[PBE] GaAlN2 (Pmc21), Ge_Al center, 1 out of 8: substitution energy = 4.34 eV